DFT results

| Formula | Case | Method | min. d(N–Ru), adsorbate N to surface Ru [Å] |
|---|---|---|---|
| atomic N adsorbed on Ru(0001), with a quarter layer of O in hcp hollows (2×2) | coverage of 0.99 nm⁻² | RPBE | 1.89 |